Calculated properties

| Compound | Symmetry | System | Functional | Result |
|---|---|---|---|---|
| monoclinic In₃GaAl₂N₆ | Cm | under biaxial strain of +2% in the (100) plane | MACE-MPA-0 (machine-learned potential) | E_strain 7.711 meV per atom; average in-plane stress (σxx + σyy)/2 (tensile > 0) 4.527 GPa |
| Cs2PbZnBr6 | Pmm2 | - | DFT (LDA) | hole effective mass (harmonic mean over directions) 0.239 m0 |
| trigonal SnPb₄Si | P3m1 | - | PW91 | density of states N(E) averaged over approximately EF ± 0.4 eV 0.305 states/eV per atom |
| trigonal Ba₂SrSi₆N₂O₁₂ | P3 | at 12 GPa | DFT-r2SCAN | cell volume per atom 11.9 Å³ per atom |
| orthorhombic CrVS₄ | Imma | at 2 GPa | DFT-r2SCAN | density of states N(E) averaged over approximately EF ± 0.4 eV 0.463 states/eV per atom; degree of spin polarisation around EF 31.23 %; maximum spin magnetic moment on a single atom 2.466 Bohr magnetons |
| trigonal MgZnPI | P3m1 | at 8 GPa | DFT-PBEsol | lattice constant a 4.083 Å; c-axis lattice parameter 6.289 Å; D_calc 4.528 g/cm3; average distance from each atom to its closest neighbor 2.380 Å; min. Zn–1NN distance 2.211 Å; distance from zinc to the furthest atom in its first coordination sphere 2.211 Å |
| tetragonal TiRu₂Al | P4/mmm | uniaxial strain ε = +2% along [001] | DFT-PBE | minimum optical phonon frequency ω_min at the Γ point (imaginary modes negative) 147.8 cm⁻¹ |
| NiCuSe2S2 | P2/m | +1% uniaxial strain along [001] | DFT-PBE | density of states N(E) averaged over approximately EF ± 0.2 eV 0.579 states/eV per atom |
| orthorhombic PtCoGeSi | Pmn2₁ | - | LAK | density of states N(E) averaged over approximately EF ± 0.2 eV 0.177 states/eV per atom |
| orthorhombic Hf₃Zr | Pmm2 | - | DFT-PBEsol | density of states N(E) averaged over approximately EF ± 0.2 eV 0.832 states/eV per atom; average band velocity magnitude at EF 3.253 10⁵ m/s |
| PbSnI₆ | - | free-standing 2D crystal, biaxial strain ε∥ = +1.2% | HSE06+D3(BJ) | computed bandgap energy 1.70 eV |
| Ruddlesden-Popper Sr2HfO4 | I4/mmm | - | DFT-r2SCAN | minimum optical phonon frequency ω_min at the Γ point (imaginary modes negative) 74.88 cm⁻¹ |
| hexagonal TiReS₄ | P-6m2 | at 6 GPa | rev-vdW-DF2 | lattice constant a 3.229 Å; c-axis lattice parameter 10.70 Å; D_calc 6.230 g/cm3; average distance from each atom to its closest neighbor 2.393 Å; min. Ti–1NN distance 2.396 Å; distance from titanium to the furthest atom in its first coordination sphere 2.396 Å |
| monoclinic Fe₄CoPt₂Ni | Cm | under biaxial strain of -1.5% in the (001) plane | PET-OMat-S (machine-learned potential) | cell volume per atom 12.5 Å³ per atom |
| orthorhombic Cd₃F₂Br₂Cl₂ | Fmmm | uniaxial ε_[001] = +1%, ε⊥ = 0 | DFT (LDA) | CBM effective mass 0.28 m0 |
| tetragonal AuPd | P4/mmm | in the unit cell of AuCu | DFT-PBE | average distance from each atom to its closest neighbor 2.740 Å; mean bond length between the Pd site and its 12 nearest neighbours 2.771 Å |